At the r²SCAN shifted to the HSE06 gap level, NaLaCu2F8 (I422) shows a real part of the refractive index at 589 nm with the electric field perpendicular to c of 1.49 and a refractive index along the c axis at 589 nm of 1.52.

At the r²SCAN + spin-orbit coupling level, RbKAs2O6 (C2/c) shows a SOC-induced valence-band spin splitting of 0.00 meV, a valence-band spin-splitting coefficient α of 0.00 eV Å, a spin-splitting energy ΔE (CB) of 0.00 meV and a spin-splitting strength α in the conduction band of 0.00 eV Å.